Computed values

r2SCAN predicts that Fe<sub>4</sub>P<sub>2</sub>Zr (P4<sub>2</sub>/mnm) has a lowest plasmon of 20.18 eV and a width of hyperbolic range of 0.00 eV.
r2SCAN predicts that As<sub>2</sub>HfNi<sub>4</sub> (P4<sub>2</sub>/mnm) has a lowest plasmon of 19.30 eV and a width of hyperbolic range of 0.00 eV.
r2SCAN gives InPdY (P-62m) a lowest plasmon of 11.87 eV and a width of hyperbolic range of 0.00 eV.
r2SCAN gives TaNb6Rh (Amm2) a lowest plasmon of 11.68 eV and a width of hyperbolic range of 0.00 eV.
r2SCAN predicts that Cu<sub>10</sub>Sn<sub>3</sub> (P6<sub>3</sub>/m) has a lowest plasmon of 13.70 eV.
r2SCAN predicts that BNbW (Cmcm) has a lowest plasmon of 23.09 eV and a width of hyperbolic range of 0.00 eV.